With PBEsol, we obtain for Cs2TiCl4Br2 (C2/m) a static dielectric constant of 8.9.

In the lab, SnS2 (P-3m1) shows a formation enthalpy of -153.6 kJ/mol, or -0.5307 eV/atom (298 K). With LDA, we obtain for 2H-SnS2 (No. 164) (remark: doubtful: it includes the strain energy of another functional's geometry) a formation energy of -0.51 eV/atom.

With PBEsol, we obtain for GaAl4P5 (I-4) an elastic constant C13 of 65.26 GPa, an elastic constant C33 of 129.2 GPa, an elastic constant C44 of 60.69 GPa, a Poisson's ratio (Hill average) of 0.271, a Vickers hardness (empirical estimate) of 7.084 GPa and a longitudinal speed of sound in a polycrystal of 7.422 km/s.

Calculations on SrHfO3 (No. 63) ((010) plane strained biaxially by -1.5%) with PBEsol yield a lowest optical phonon at the zone centre (negative if imaginary) of -58.73 cm⁻¹, a mean electronic relative permittivity of 4.493 and a long-wavelength refractive index (mean over directions) of 2.120.

Calculations on CsCl-type VRu ((110) plane strained biaxially by +2%) with r2SCAN yield a density of states within about 0.2 eV of the Fermi level of 1.613 states/eV per atom, a mean Fermi velocity of 3.017 10⁵ m/s, an energy relative to the unstrained cell of 12.53 meV/atom and a mean in-plane stress, positive in tension of 7.160 GPa.

Calculations on Pt2Ni2AgIrAl6 (No. 107) with PET-OMat-S (machine-learned potential) yield a bulk modulus of 164 GPa.

Calculations on MgLaAuZn (Imm2) with BEEF-vdW yield a volume of 23.4 Å³/atom.

Calculations on ZnTa2Se6 (No. 136) with PBEsol (remark: without LO-TO splitting) yield a highest zone-center phonon of 258 cm-1.

With HISS, we obtain for InGa5N5Sb (P3m1) a theoretical band gap of 0.00 eV.

Calculations on W4Pd (No. 69) with HSE03 yield a volume of 15.6 Å³/atom.

With PET-MAD-S 1.6 (machine-learned potential), we obtain for Cs2TiBr5I (No. 107) ((110) plane strained biaxially by +1%) a volume of 36.7 Å³/atom.

Calculations on BaWN3 (No. 12) with PBEsol yield a volume of 16.6 Å³/atom.

With r2SCAN, we obtain for Ba2Ag2O3 (No. 12) an electron effective mass of 0.72 m_e.

With r2SCAN, we obtain for SnTaNbS5O (No. 8) a volume of 22.5 Å³/atom.

With HSE06, we obtain for VRuGe (No. 187) (in the NbRuGe lattice) a lowest optical phonon at the zone centre (negative if imaginary) of 69.07 cm⁻¹.

With MACE-MPA-0 (machine-learned potential), we obtain for Al6Ge5 (No. 167) (remark: without LO-TO splitting) a highest zone-center phonon of 310 cm-1.

With PBEsol, we obtain for CdZn3O4 (R3m) (-2.4% biaxial strain in the (11-20) plane, other dimensions held) (remark: without LO-TO splitting) a highest zone-center phonon of 604 cm-1.

With PBEsol, we obtain for Ta2Ti3Ni (No. 166) a formation energy of -0.09 eV/atom.

With r2SCAN, we obtain for CuPtSn8 (No. 21) (remark: without LO-TO splitting) a highest zone-center phonon of 151 cm-1.

With PBEsol, we obtain for YPd2Al3 (No. 191) (in the YCu2Al3 lattice) a density of states within about 0.2 eV of the Fermi level of 0.415 states/eV per atom, a Drude plasma energy (mean over directions) of 5.524 eV, a Drude plasma energy (in the basal plane) of 5.373 eV, a Drude plasma energy (along c) of 5.813 eV, a resistivity times mean free path, ρλ (mean over directions) of 11.54 10⁻¹⁶ Ω m² and a resistivity times mean free path, ρλ (in the basal plane) of 11.55 10⁻¹⁶ Ω m².

Calculations on Mg3Pd6Ag2Au (No. 12) with r²SCAN+rVV10 yield a density of states within about 0.4 eV of the Fermi level of 0.342 states/eV per atom.

With rVV10, we obtain for Lu2H2ClI3 (P3m1) a hole mass (harmonic mean over directions) of 1.123 m_e, a shear modulus (Hill average) of 17.06 GPa, a Young's modulus (Hill average) of 43.28 GPa, an elastic constant C11 of 92.06 GPa and an elastic constant C12 of 26.81 GPa.

With rVV10, we obtain for C5P4 (No. 161) a volume of 21.1 Å³/atom.

Calculations on InSb3Se2Te4 (No. 160) with rVV10 yield a density of states within about 0.2 eV of the Fermi level of 0.036 states/eV per atom.

With LAK, we obtain for MoP2 (Cmc21) (-1.5% uniaxial strain along [100]) a density of states within about 0.2 eV of the Fermi level of 0.144 states/eV per atom.

Calculations on TiTaHfRu3 (No. 156) with PET-MAD-S 1.6 (machine-learned potential) yield a formation energy of -0.70 eV/atom.

With GFN1-xTB (tight binding), we obtain for ordered Zr0.25Ti0.75S2 (No. 166) a volume of 19.7 Å³/atom.

With WC, we obtain for CuIn (No. 194) a density of states within about 0.2 eV of the Fermi level of 0.438 states/eV per atom and a mean Fermi velocity of 10.25 10⁵ m/s.

Calculations on PdAg3 (No. 221) with vdW-DF3-opt2 (remark: doubtful) yield a density of states within about 0.2 eV of the Fermi level of 0.267 states/eV per atom.

Calculations on V2FeNi9 (Immm) with MACE-MPA-0 (machine-learned potential) yield a shear modulus (Hill average) of 99.31 GPa, a Young's modulus (Hill average) of 257.7 GPa, a highest zone-centre vibration of the computed cell of 245.6 cm⁻¹, an energy of mixing from VNi3 and FeNi3 in the I4/mmm structure of 12.83 meV/atom, a Poisson's ratio (Hill average) of 0.297 and a longitudinal speed of sound in a polycrystal of 6.407 km/s.

Calculations on Ga4Al2As5Sb (No. 156) with PET-MAD-S 1.6 (machine-learned potential) yield a formation energy of -0.41 eV/atom.

With r²SCAN+D3(BJ), we obtain for TaReS3Se (No. 156) a volume of 19.3 Å³/atom.